First-principles data

With DFT (r2SCAN), we obtain for Y5AuTe4(0 0 1) [I4/m] a specific surface energy of 0.55 J/m2.